Computed values

asymmetric Σ75 (3 -4 0)/(2 -11 10) coincidence site lattice boundary of 52.2° misorientation in CsCl-type IrAl with Al substituted for Ir, 1.49 antisites per square nanometer, most stable of the structures examined; RPBE (remark: not checked against measurements); segregation energy averaged over the antisite atoms (from a substitutional site in bulk IrAl, negative = favourable): -2.37 eV